Calculations on $\mathrm{Au_{Si}}$-$\mathrm{C_{i}}$ in Si (charge -2, spin 1/2, about Cs symmetry, nucleus: Si with 1 C at 1.81 Å and 3 Si at 2.34 to 2.42 Å, 1.81 Å from the atom with the most spin) with r²SCAN on HSE06 geometries (remark: another electronic state than HSE06's; the isotropic part lacks core polarization) yield an isotropic ²⁹Si hyperfine coupling a of 9.66 MHz and an axial ²⁹Si hyperfine coupling b (A∥ = a + 2b) of -0.20 MHz.

Calculations on N on C's site next to interstitial H in 4H-SiC (P63mc) (4H polytype, charge +1, spin 1/2, on the quasi-cubic site of C, about Cs symmetry, nucleus: Si with 4 C at 1.88 to 1.89 Å, 3.99 Å from the atom with the most spin) with HSE06 (remark: this charge is never the stable one; the isotropic part lacks core polarization) yield an isotropic ²⁹Si hyperfine coupling a of -23.7 MHz and an axial ²⁹Si hyperfine coupling b (A∥ = a + 2b) of -2.66 MHz.

Calculations on the point defect $\mathrm{Si_{i}}$ in beta-Si$_3$N$_4$ (charge +1, spin 1/2, about S6 symmetry, nucleus: Si with 6 N at 2.51 to 2.53 Å and 6 Si at 2.84 to 2.85 Å, part of the defect and with the most spin) with DD-PBE0 on HSE06 geometries (remark: the isotropic part lacks core polarization) yield an isotropic ²⁹Si hyperfine coupling a of 145 MHz and an axial ²⁹Si hyperfine coupling b (A∥ = a + 2b) of -96.8 MHz.

With HSE06, we obtain for the point defect $\mathrm{Li_{i}}$ in α-quartz SiO$_2$ (charge 0, spin 1/2, about C1 symmetry, nucleus: Si with 4 O at 1.65 to 1.76 Å, with the most spin) (remark: this charge is never the stable one; its structure isn't quite that of the measured centre; the isotropic part lacks core polarization) an isotropic ²⁹Si hyperfine coupling a of -1031 MHz and an axial ²⁹Si hyperfine coupling b (A∥ = a + 2b) of -39.5 MHz.

With HSE06, we obtain for the point defect $\mathrm{B_{i}}$ in zinc-blende Si$_{0.5}$Ge$_{0.5}$ (F$\bar{4}$3m) (an ordered alloy, charge 0, spin 1/2, about Cs symmetry, nucleus: Si with 4 Ge at 2.32 to 2.41 Å, 2.32 Å from the atom with the most spin, mean of 2 alike) (remark: this charge is never the stable one; the isotropic part lacks core polarization) an isotropic ²⁹Si hyperfine coupling a of -20.6 MHz and an axial ²⁹Si hyperfine coupling b (A∥ = a + 2b) of -1.91 MHz.